DFT results

When cubic Si in Fd$\bar{3}$m (in tension along [210], other stresses relaxed) is calculated with DFT-r2SCAN, the lowest phonon frequency (over a small supercell's wavevectors without the translations, negative if imaginary, at 20% tensile strain) is 3.62 THz.

We ran vdW-DF2 on SiH$_{4}$/Au(111), clean surface (coverage 0.86 per nm², intact) (remark: the same calculation in r2SCAN+rVV10 missed its lab check; the real surface's reconstruction is left out) and found that its adsorption energy (negative if bound) is -0.21 eV.

We ran RPBE on Cu substituting for Al at the metastable form of the coincidence interface of Al-terminated θ-CuAl2(001) with Ta-terminated WC-type TaN(0001) (one antisite atom per 1.08 nm², matched at 3:15 surface cells, rotated by 15°, TaN strained by 0.1% and -3.7%) (remark: the same calculation in r2SCAN missed its lab check; an idealized interface, with no sites tried inside the TaN; the clean interface may be only metastable; the conductor would break within itself first; the fracture surfaces are metastable) and found that its Rice-Wang change in the work of separation per antisite atom (negative if embrittling) (antisite atom on the CuAl2 fracture surface) is -0.75 eV.

We ran RPBE ΔSCF on r2SCAN+rVV10 geometries on a Br atom (bonded to 3 Cu of the surface) of reacted BBr3 (split into BBr2 (on Cu) and Br (on Cu)) on adsorbate-free Cu(111) (coverage 1.14 per nm²) (remark: not checked against measurements; other products may be lower) and found that its core-level Br 3d5/2 binding-energy shift (relative to Br bonded to B in gaseous BBr3, after adding the adsorbate-free surface's work function) is -3.23 eV.

When gaseous AlCl3 (name: aluminium trichloride) is calculated with binary-encounter-Bethe (BEB) theory on Hartree-Fock orbitals with an ωB97M-V threshold (remark: not checked against measurements), the peak total electron-impact ionization cross section is 11.3 Å² and the electron energy at the peak of the ionization cross section is 70 eV.

When a Fe$_{Ru}$ center in cubic Ru-Al compound RuAl in Pm$\bar{3}$m is calculated with DFT-r2SCAN, the Bader charge of Fe is -0.15 e, the magnetic moment of Fe is 2.77 μB, the relaxation volume is 0.4 Å³, the shortest Fe-Al distance is 2.67 Å and the shortest Fe-Ru distance is 2.89 Å.

We ran DFT-r2SCAN on wurtzite ZnO with Li on 8.33% of the cation sites and In on 8.33% of the cation sites (stress-free, one quasi-random Zn40Li4In4O48 cell, uniform polarization reversal through the layered hexagonal structure) (remark: not checked against measurements) and found that its switching barrier is 74.0 meV per formula unit, its energy of the reversed state relative to the start, with the dopants left in place is 0.4 meV per formula unit and its spontaneous polarization (half the charge switched along c) is 78.7 μC/cm².

When a Mn$_{Hf}$ center in monoclinic ordered Hf$_{0.5}$Zr$_{0.5}$O$_{2}$ in Pc (net spin 2 μB at charge +1 and 3 μB at charge 0) is calculated with HISS (remark: the spin is unsure; may be a broken-symmetry spin state; the host also self-traps holes; such values missed their lab check), the vertical emission energy if radiative (hole capture at charge 0) is 0.13 eV and the vertical photoionization energy (hole release from charge +1) is 2.72 eV.

When the gas-phase dissociative ionization e⁻ + GaMeF → GaF⁺ + CH3 + 2 e⁻ is calculated with CCSD(T)//ωB97X-D3(BJ) (remark: not checked against measurements), the thermochemical threshold energy at 0 K is 11.30 eV.

When the reaction Cl* + H* → HCl(g) (recombinative desorption) at two bonded surface atoms (Si-Cl and C-H) on otherwise H-covered (11$\bar{2}$0) surface of 4H-SiC (1.07 nm² cell) is calculated with r2SCAN+rVV10, the zero-point correction to the reaction energy (to the separated products) is -0.18 eV.

We ran ωB97M-V//ωB97X-D3(BJ) on gaseous GeMe2(tBu) (name: (tert-butyl)dimethylgermanium) (remark: not checked against measurements) and found that its vertical ionization energy is 7.03 eV, its adiabatic ionization energy is 6.09 eV, its vertical electron affinity is 0.62 eV, its adiabatic electron affinity is 1.34 eV and its anion vertical detachment energy is 1.82 eV.

We ran PBE0-D3(BJ)//ωB97X-D3(BJ) on the gas-phase dissociative ionization e⁻ + SeCl(NEtMe) → SeCl + NEtMe⁺ (rearranged) + 2 e⁻ (remark: not checked against measurements) and found that its thermochemical threshold energy at 0 K is 7.54 eV.

When the reaction H2* → 2 H* on Ru(0001) precovered with 13.8 H per nm² (1.02 nm² cell) is calculated with r2SCAN+rVV10//rev-vdW-DF2 (remark: the same calculation in rev-vdW-DF2 missed its lab check on clean surfaces' barriers), the activation barrier from the adsorbed reactant is 0.00 eV, the reverse activation barrier from the separately adsorbed products is 0.80 eV, the energy of the transition state relative to the gas-phase reactant is -0.39 eV and the energy of the transition state less that on the clean surface, both relative to the gas is 0.28 eV.

When an O atom (bonded to 1 In, 1 Ga and 1 Zn; 3.23 Å from the defect) at interstitial H (charge -1; as H on metal; nearest metals In at 1.8 Å, Ga at 3.0 Å, Ga at 3.0 Å, In at 3.0 Å and Zn at 3.1 Å) in InGaZnO$_{4}$ in a low-density amorphous state at 4.75 g/cm³ is calculated with LAK on r2SCAN geometries (remark: such values missed their lab check; a learned potential made the glass; usually not the lowest form at this charge), the quadrupole coupling C_Q of ¹⁷O is 4.97 MHz.

We ran HSE06 on r2SCAN geometries on an O atom (bonded to 2 In and 1 Ga; 2.46 Å from the defect) at interstitial H (charge -1; as H on metal; nearest metals Ga at 1.5 Å, Ga at 3.0 Å, In at 3.0 Å, Ga at 3.1 Å and Ga at 3.2 Å) in amorphous oxide of In and Ga in the atomic ratio 3:1 (remark: such values missed their lab check; a learned potential made the glass; usually not the lowest form at this charge) and found that its quadrupole coupling C_Q of ¹⁷O is 6.15 MHz.

When adsorbed Mo(NH)Cl$_{2}$ on β-phase Mo$_{2}$N(001) with a mixed Mo–N termination is calculated with rev-vdW-DF2, the net Bader charge on the adsorbate is -1.03 e, the work function change on adsorption (one adsorbate per 1.08 nm²) is 0.14 eV and the highest harmonic wavenumber of the adsorbate is 3397 cm-1.

We ran PBE0-D3(BJ) on the gas-phase reaction YCp2(NHMe) → YCp2 + NHMe and found that its Y-N distance to the leaving ligand in the reactant is 2.149 Å, its total Wiberg-Mayer bond order to the leaving ligand is 0.98, its relaxed force constant of the bond that breaks is 227 N/m, its Bader charge on the leaving ligand in the reactant is -0.67 e and its electronic dissociation energy to unrelaxed fragments is 384 kJ/mol.

When the 180° polarization domain wall on (10$\bar{1}$0) in wurtzite-structure Al$_{0.796}$La$_{0.204}$N (the zigzag inversion boundary IDB*, one random arrangement of 216 sites) is calculated with LDA on r2SCAN+rVV10 geometries (remark: not checked against measurements), the wall energy is 147 mJ/m² and the mean barrier for the wall to move one step, held flat is 457 mJ/m².

When Se_As at the (111) intrinsic stacking fault in cubic GaAs (gallium arsenide) in F$\bar{4}$3m (charge +1) is calculated with PBEsol on rescaled r2SCAN geometries (VASP) (remark: not checked against measurements; uncertain by about 0.005 eV from the potential step across the fault), the segregation energy (on the site nearest the fault plane, negative if bound, from the side of the polar fault on which the guest's energy is lower) is -0.025 eV.

When CCHCHCO(a) → CCHCHC(a) + O(a) on the Rh(111) surface with a preadsorbed oxygen density of 6.0 atoms/nm² (1.01 nm² cell) is calculated with RPBE//rev-vdW-DF2 (remark: not checked against measurements; the layer rearranges into a higher form than its reference, and a lower one may exist), the reaction energy (each species adsorbed separately) is 1.04 eV.

We ran ωB97M-V/SMD//B3LYP-D4 on the reaction of H$_{2}$O$_{2}$ with WO$_{2}$(OH)–OWO$_{2}$OH (model compound for WO$_{3}$) in water that cleaves the W–O linkage but not the reagent's O–O bond (3 further explicit waters, etchant at 1 mol/L, a path on which the metal first binds the new group) (remark: this method missed its lab check; a lower path may exist; the metal has fewer neighbors than in many solids, so may react far more easily than its film; the metal may hold too few waters; ωB97M-V's barriers on metals are below measured ones; forms with a further bridge, which can be much lower, were left out) and found that its Gibbs energy barrier at 25 °C (largest rise from the reactants or any minimum reached first) is 66.3 kJ/mol and its log10 of the Eyring rate per bond in s⁻¹ (25 °C, 1 mol/L of etchant) is 1.2.

When an Ir$_{Si}$ center in low quartz (SiO$_{2}$) (charge 0, spin 3/2, about C1 symmetry, nucleus: O with 1 Si at 1.61 Å and 1 Ir at 1.84 Å, part of the defect, 1.84 Å from the atom with the most spin) is calculated with DFT-HSE06, the principal ¹⁷O hyperfine value (smallest in size) is 8.14 MHz, the principal ¹⁷O hyperfine value (middle in size) is -8.19 MHz, the principal ¹⁷O hyperfine value (largest in size) is -18.5 MHz and the core-polarization part of the isotropic ¹⁷O hyperfine coupling is 11.6 MHz.

When the gas-phase reaction CH3N(CH3)CH2CHNCH3 → HN(CH3)2 + CH2CHNCH2 is calculated with ωB97M-V//PBE0-D3(BJ) (remark: this method missed its lab check on main-group barriers), the activation enthalpy at 298 K (one step) is 311.2 kJ/mol.

We ran HSE06 on r2SCAN geometries on an O atom (bonded to 3 In and 1 Ga at 1.94 to 2.33 Å) in a-In–Ga–Zn–O with cation ratio In:Ga:Zn = 2:3:1 (defect-free, quenched sample 2) (remark: such values missed their lab check; a learned potential made the glass; the sign means little, as η is near 1) and found that its quadrupole coupling C_Q of ¹⁷O is -2.24 MHz.

We ran rev-vdW-DF2 on the HfSi(210) surface reaction CNH$_{2}$* → CNH* + H* (Si-terminated slab, cell edges b < c < a) (remark: not checked against measurements) and found that its reaction energy (each species adsorbed separately) is 0.16 eV.

We ran ωB97M-V//ωB97X-D3(BJ) on the gas-phase dissociation SiMe3(SMe)⁺ → SiMe3⁺ + SMe (remark: not checked against measurements) and found that its dissociation energy at 0 K is 1.64 eV.

We ran HSE06-D3(BJ)//r2SCAN+rVV10 on the etch step *ZrF4 + HF(g) → *ZrF4-F + H (on 1 O) (HF splitting its H-F bond) on fluorinated monoclinic ZrO2(-111), with 18.0 F per nm² (at a site with one Zr that starts bonded to O at 1.97, O at 1.99, O at 2.24, F at 2.02, F at 2.07, F at 2.16 and F at 2.36 Å, 1.33 nm² cell) (remark: not checked against measurements; the product is barely a minimum; the surface is metastable, as it has a lower form) and found that its reaction energy (from the separated reactants to the product) is 0.53 eV.

We ran B2GP-PLYP-D3(BJ)//ωB97X-D3(BJ) on the gas-phase dissociative electron attachment e⁻ + FeCp(SiH3)(CO)2 → FeCp(CO)2 + SiH3⁻ (remark: not checked against measurements; the double hybrid and the other functionals disagree; spin-contaminated) and found that its thermochemical threshold energy at 0 K is 2.19 eV.

When the gas-phase reaction YH3 + H2O → YH2(OH) + H2 is calculated with PBE0-D3(BJ), the magnitude of the transition state's imaginary frequency is 649 cm-1, the O-H distance in the transition state (breaking bond) is 1.123 Å, the Y-H distance in the transition state (breaking bond) is 2.121 Å, the H-H distance in the transition state (forming bond) is 1.196 Å and the Y-O distance in the transition state (forming bond) is 2.218 Å.

When gaseous CuCl(OH2) (name: aquachlorocopper) is calculated with PBE0-D3(BJ)//ωB97X-D3(BJ) (remark: not checked against measurements), the vertical electron affinity is 0.55 eV, the adiabatic electron affinity (the anion is in loosely held pieces) is 0.68 eV and the anion vertical detachment energy (the anion is in loosely held pieces) is 1.95 eV.

When the reaction Mo(MeCp)(CO)2(NO) → Mo(CO)2(NO)* + MeCp* (Mo(MeCp)(CO)2(NO) = dicarbonyl(methylcyclopentadienyl)(nitrosyl)molybdenum) on amorphous TiO$_{2}$ with 4.1 OH per 100 Å² of surface (1.46 nm² cell, gas at 10 Pa) is calculated with transition-state theory on HSE06-D3(BJ)//r2SCAN+rVV10 (remark: r2SCAN+rVV10 missed its lab check on sticking probabilities; a lower path may exist; one patch of a glass that a learned potential made; the saddle may be that of another motion; with estimated vibrations), the log10 of the rate constant of the reaction from the adsorbed state in s⁻¹ (250 °C) is -5.8.

We ran PBEsol at r2SCAN's lattice on Mn on Ga's site next to interstitial H in wurtzite GaN in P63mc (charge +1, Cs symmetry, local vibrational mode: the 3rd highest of 4) (remark: may lie within the host's longitudinal optical band) and found that its harmonic wavenumber is 752 cm-1.